Computed values

rev-vdW-DF2 run on ordered GeS₀.₂₅Se₀.₅Te₀.₂₅ in Pm, neutral antisite tellurium on the selenium sublattice (Te_{Se}) (site 2 of 2), 32-atom cell finished: average nearest-neighbor outward relaxation at the defect site = 0.143 Å, maximum host-atom displacement Δr_max = 0.149 Å
GGA-PBE run on ordered Ga₀.₅Al₀.₅N in P3m1, neutral nitrogen-site vacancy (V_{N}) (next to 4 Ga), 32-atom cell finished: average nearest-neighbor outward relaxation at the defect site = -0.065 Å, maximum host-atom displacement Δr_max = 0.081 Å
GGA-PBEsol run on LiMgVO4 in Cmcm, neutral Mg-on-V antisite, 28-atom cell finished: average nearest-neighbor outward relaxation at the defect site = 0.209 Å, maximum host-atom displacement Δr_max = 0.268 Å
GGA-PBE run on ferroelectric LiTaO₃, neutral lithium-site vacancy (V_{Li}), 40-atom cell finished: average nearest-neighbor outward relaxation at the defect site = 0.112 Å, maximum host-atom displacement Δr_max = 0.148 Å
GGA-PBE run on Ge1 Hf1 O4 in Cmmm, neutral hafnium-site vacancy (V_{Hf}), 24-atom cell finished: average nearest-neighbor outward relaxation at the defect site = 0.124 Å, maximum host-atom displacement Δr_max = 0.215 Å
r²SCAN run on BeZn3S4 in R3m, neutral Zn-on-Be antisite, 32-atom cell finished: average nearest-neighbor outward relaxation at the defect site = 0.135 Å, maximum host-atom displacement Δr_max = 0.161 Å
PBE+D3(BJ) run on Ni1 P1 S3 in C2/m, neutral antisite sulfur on the phosphorus sublattice (S_{P}), 30-atom cell finished: average nearest-neighbor outward relaxation at the defect site = 0.098 Å, maximum host-atom displacement Δr_max = 0.350 Å
GGA-PBE run on AlB2-type MnB₂ in P6/mmm, neutral antisite manganese on the boron sublattice (Mn_{B}), 24-atom cell finished: average nearest-neighbor outward relaxation at the defect site = 0.105 Å, maximum host-atom displacement Δr_max = 0.275 Å